Simulation summary

## Al at the Σ11 (113) symmetric tilt boundary about [1-10] in fcc Cu, replacing Cu, 3.14 solute atoms per nm²
r²SCAN + Landauer transport results
remark: this method missed its lab check on pure metals' clean boundaries; may not be converged
additional specific resistance due to the solute: 0.0578 fΩ m²
ASR (area-specific resistance): 0.123 fΩ m²
electron reflection coefficient R (mean): 12.2 %
Landauer conductance per unit area: 0.9955 ×10¹⁵ S/m²

## Ni at the Σ5 symmetric tilt GB in bcc Mo with boundary plane (310) and tilt axis [001], replacing Mo, 1.27 solute atoms per nm²
PBEsol + Landauer transport results
remark: the same calculation in r2SCAN missed its lab check on pure metals' clean boundaries
additional specific resistance due to the solute: 0.095 fΩ m²
ASR (area-specific resistance): 0.732 fΩ m²
electron reflection coefficient R (mean): 48.1 %
Landauer conductance per unit area: 0.6570 ×10¹⁵ S/m²

## nitrogen at the Σ5 [001](210) symmetrical tilt grain boundary in fcc iridium, interstitial solute, N/A = 6.05 nm⁻²
PBEsol + Landauer transport results
remark: the same calculation in r2SCAN missed its lab check on pure metals' clean boundaries
additional specific resistance due to the solute: 0.243 fΩ m²
ASR (area-specific resistance): 0.693 fΩ m²
electron reflection coefficient R (mean): 58.9 %
Landauer conductance per unit area: 0.8491 ×10¹⁵ S/m²

## B at the symmetric tilt GB in hcp Ru with boundary plane (10-13) and tilt axis [1-210], interstitial solute, N/A = 4.5 nm⁻²
LAK + Landauer transport results
remark: the same calculation in r2SCAN missed its lab check on pure metals' clean boundaries; may not be converged
additional specific resistance due to the solute: 0.055 fΩ m²
ASR (area-specific resistance): 0.374 fΩ m²
electron reflection coefficient R (mean): 39.7 %
Landauer conductance per unit area: 1.063 ×10¹⁵ S/m²

## H at the Σ5 (210)[001] symmetric tilt grain boundary in fcc Rh, interstitial, 1.24 solute atoms per nm²
LAK + Landauer transport results
remark: the same calculation in r2SCAN missed its lab check on pure metals' clean boundaries; may not be converged
additional specific resistance due to the solute: 0 fΩ m²
ASR (area-specific resistance): 0.301 fΩ m²
electron reflection coefficient R (mean): 41.7 %
Landauer conductance per unit area: 1.383 ×10¹⁵ S/m²

## Ru substituting for Ti at the (011) twin boundary in C54 TiSi2, 0.88 solute atoms per nm², with a the shortest axis and c the longest
r²SCAN + Landauer transport results
remark: this method missed its lab check on pure metals' clean boundaries; the solute hardly binds there; the solute's site lies off the boundary plane; may not be converged
additional specific resistance due to the solute: 0.39 fΩ m²
ASR (area-specific resistance): 1.22 fΩ m²
electron reflection coefficient R (mean): 42.7 %
Landauer conductance per unit area: 0.3509 ×10¹⁵ S/m²

## Mn_Al substitution at the Σ3 (111)[1-10] STGB in CsCl-type NiAl, segregant areal density 3.52 nm^-2
LDA + Landauer transport results
remark: the same calculation in r2SCAN missed its lab check on pure metals' clean boundaries; what a magnetic solute adds depends strongly on the functional; may not be converged
additional specific resistance due to the solute: 0.33 fΩ m²
ASR (area-specific resistance): 1.01 fΩ m²
electron reflection coefficient R (mean): 52.2 %
Landauer conductance per unit area: 0.5183 ×10¹⁵ S/m²

## Cu substituting for Al at the Σ3 (112)[1-10] symmetric tilt grain boundary in L12 Al3Sc, segregant areal density 1.22 nm^-2
r²SCAN + Landauer transport results
remark: this method missed its lab check on pure metals' clean boundaries; the solute hardly binds there; the solute's site lies off the boundary plane; may not be converged
additional specific resistance due to the solute: 0.2 fΩ m²
ASR (area-specific resistance): 1.98 fΩ m²
electron reflection coefficient R (mean): 52.6 %
Landauer conductance per unit area: 0.2661 ×10¹⁵ S/m²

## Mn substituting for Si at the Σ11 (113)[1-10] symmetric tilt grain boundary in fluorite CoSi2, segregant areal density 2.13 nm^-2
PBEsol + Landauer transport results
remark: the same calculation in r2SCAN missed its lab check on pure metals' clean boundaries; what a magnetic solute adds depends strongly on the functional; may not be converged
additional specific resistance due to the solute: -0.41 fΩ m²
ASR (area-specific resistance): 1.46 fΩ m²
electron reflection coefficient R (mean): 54.2 %
Landauer conductance per unit area: 0.3706 ×10¹⁵ S/m²